Formula  Case  Theory  Remark  min. Zn-O bond distance [Å]  Distance from Zn to its farthest bonded O neighbor [Å]
ZnO(0001) (wurtzite, hydroxylated, 5.6 bridging OH/nm²)  surface Zn atom (bonded to 4 O; 1.3 Å below the adsorbate-free surface's top heavy atom) beside adsorbed atomic O, adsorbate coverage of 0.92 per nm²  r2SCAN+rVV10  the slab has an unscreened polarization field; a bond of the surface opens  1.95  2.11